Calculated properties

We ran DFT-PBEsol on Co$_2$NbGe$_2$ [I4/mmm, #139] and found that its lowest zone-center optical phonon frequency (negative if imaginary) is 133.0 cm-1. When Mn$_3$CuAl$_4$ [Pmmm, #47] (-2.4% biaxial strain in the (001) plane) is calculated with DFT-PBEsol, the maximum distance from Cu to its first-shell neighbors is 2.940 Å and the out-of-plane strain ε$_⊥$ for the (001) orientation is 1.236 %. We ran SevenNet-l3i5 (machine-learned potential) on YRu$_2$NiGa$_4$ [R-3m, #166] and found that its G$_{VRH}$ is 36.25 GPa, its VRH-averaged elastic modulus E is 98.62 GPa, its second-order elastic constant C$_{11}$ is 205.8 GPa, its second-order elastic constant C$_{12}$ is 125.8 GPa, its second-order elastic constant C$_{13}$ is 88.49 GPa and its second-order elastic constant C$_{33}$ is 117.2 GPa. When ScHfN [P-6m2, #187] is calculated with SCAN (remark: doubtful: it includes the strain energy of another functional's geometry), the enthalpy of formation is -1.4 eV/atom. When C$_6$F$_6$ [P2$_1$/c, #14] is calculated with DFT (LDA) (remark: doubtful: it includes the strain energy of another functional's geometry), the enthalpy of formation is -0.9 eV/atom. We ran DFT-PBEsol on MnFeSi [Cm, #8] and found that its magnetic moment is 0.0 μB per atom. When HfZrTiSe6 [Cm] (+1% uniaxial strain along [100]) is calculated with HSE06+D3, the a is 19.32 Å, the lattice parameter b is 3.686 Å, the unit-cell parameter c is 6.238 Å, the crystallographic density D$_x$ is 5.919 g/cm3, the average nearest-neighbor distance is 2.608 Å and the minimum distance from Zr to its nearest neighbors is 2.666 Å. We ran HISS on RbKMoCl$_4$Br$_2$ [C2, #5] (+1.2% uniaxial strain along [001]) and found that its theoretical electronic band gap is 2.2 eV. When ScIr$_2$Al [Fm-3m, #225] is calculated with DFT (LDA), the bulk modulus B$_0$ is 226 GPa. When NaScTe$_2$ [P6$_3$/mmc, #194] is calculated with DFT-r2SCAN, the theoretical E$_g$ (direct) is 1.534 eV. When In$_2$AlP$_2$As [Cm, #8] (on the lattice of In2GaP2As) is calculated with DFT-HSE06, the theoretical electronic band gap is 1.7 eV. Experimentally, YFeNi4 (P6/mmm) has a saturation moment per atom of 0.597 μB. When YFeNi$_4$ [F-43m, #216] is calculated with rMS-RPBEl, the magnetic moment is 0.8 μB per atom. When Ta$_3$V$_3$In$_2$ [I4mm, #107] is calculated with DFT-r2SCAN, the N(E) within ~0.2 eV of E$_F$ is 0.659 states/eV per atom, the G$_{VRH}$ is 79.93 GPa, the VRH-averaged elastic modulus E is 204.7 GPa, the second-order elastic constant C$_{11}$ is 280.8 GPa, the second-order elastic constant C$_{12}$ is 91.32 GPa and the second-order elastic constant C$_{13}$ is 108.5 GPa. When Ga$_2$Al$_2$P$_3$Sb [R3m, #160] is calculated with MS2, the hole effective mass m$_h$* harmonically averaged over directions is 0.290 m0. We ran DFT-HSE06 on Li$_2$CrBr$_4$ [C2/m, #12] (+0.8% biaxial strain in the (010) plane) and found that its electron band mass is 1.67 m0. When YFeIn [C2/m, #12] is calculated with DFT-PBEsol, the enthalpy of formation is -0.2 eV/atom. We ran r2SCAN+rVV10 on H4SnNCl3 [R3] and found that its cell volume per atom is 19 Å3/atom. We ran DFT-r2SCAN on MgHf$_2$Ni$_9$ [P4/mmm, #123] (+0.8% biaxial strain in the (001) plane) and found that its magnetic moment is 0.1 μB per atom. When PtZn$_8$ [I4/mmm, #139] (+2% biaxial strain in the (001) plane) is calculated with MVS, the theoretical electronic band gap is 0.0 eV. When Cs$_3$H$_2$F [I4/mmm, #139] is calculated with DFT-PBEsol (remark: without LO-TO splitting), the highest optical phonon frequency at Γ is 608 cm-1. When body-centered tetragonal In is calculated with r2SCAN+D3(BJ), the N(E) within ~0.2 eV of E$_F$ is 0.400 states/eV per atom and the average Fermi velocity is 16.38 10⁵ m/s. When FePd$_8$ [I4/mmm, #139] is calculated with DFT-r2SCAN, the N(E) within ~0.2 eV of E$_F$ is 0.790 states/eV per atom, the spin polarization near the Fermi level is -49.83 % and the maximum local spin moment is 3.546 μ_B. When NbNO$_5$ [P4/nmm, #129] is calculated with DFT-r2SCAN, the second-order elastic constant C$_{13}$ is 59.07 GPa, the second-order elastic constant C$_{44}$ is 47.74 GPa, the ν$_{VRH}$ is 0.276, the polycrystalline longitudinal sound velocity is 7.760 km/s, the shear sound speed (polycrystalline) is 4.318 km/s and the Debye temperature Θ$_D$ from the average sound velocity is 649.4 K. We ran MACE-MPA-0 (machine-learned potential) on MoFeCoGe [F-43m] (remark: without LO-TO splitting) and found that its highest optical phonon frequency at Γ is 190 cm-1. We ran HSE06+D3(BJ) on HfSnTe4 [C2/m] and found that its theoretical electronic band gap is 0.0 eV. When C$_6$Cl$_4$S$_6$Ru$_2$ [C2/m, #12] (at 2 GPa) is calculated with DFT (LDA), the hole effective mass m$_h$* harmonically averaged over directions is 1.050 m0. We ran DFT-PBEsol on Pt$_2$CoAl$_2$ [I4/mmm, #139] (on the lattice of Ru2CoAl2) and found that its magnetic moment is 0.3 μB per atom. We ran DFT-HSE06 on In4Ga3P6Sb [R3m] and found that its theoretical E$_g$ (direct) is 0.324 eV and its hole effective mass m$_h$* harmonically averaged over directions is 0.195 m0. When Mg3PN3 [P63/mmc] (at 1.5 GPa) is calculated with PBEsol+D3(BJ), the cell volume per atom is 12 Å3/atom. When La$_2$PdZnO$_6$ [R-3, #148] is calculated with DFT-PBEsol, the bulk modulus B$_0$ is 168 GPa. When GdNi$_2$Ge$_2$ [I4/mmm, #139] is calculated with PET-OMat-S (machine-learned potential), the cell volume per atom is 16 Å3/atom. When In$_4$AlN$_3$As$_2$ [Cm, #8] (on the lattice of In4AlN3P2) is calculated with HISS, the theoretical electronic band gap is 0.0 eV.